First-principles data

| formula | case | theory | remark | out-of-plane IR intensity per cell [km/mol] |
|---|---|---|---|---|
| amorphous SiO2 with 4.1 OH/nm² | band of the bend of OH bonded to Si (mixed with the motion of the slab's own bonds; the lower in wavenumber of 2 such; one mode per cell) at the reacting site before the step O-H* + Si(nPr)Cl3 → O-Si(nPr)Cl2* + HCl, A_cell = 1.5 nm² | DFT (PBEsol) | not checked against measurements; one small patch, and a learned potential made the glass; less sure, as it couples to atoms that were held | 21 |